ZnSbAsO6 (space group P-31c), (10-12) surface, ending in 2 O over O, from the bulk band edges / HSE06 hybrid DFT / CBM depth below vacuum: 5.52 eV
SnRuTe (tin ruthenium telluride) (space group No. 14), (100) face, Te-terminated, with Ru beneath, from the bulk band edges / HSE06 hybrid DFT / CBM depth below vacuum: 4.47 eV